First-principles data

| crystal | space group | method | theoretical band gap [eV] |
|---|---|---|---|
| cubic rubidium fluosilicate | No. 225 | GW (G0W0@r²SCAN) | 12.7 |
| orthorhombic CsNaSb2 | No. 20 | HSEsol | 0.5 |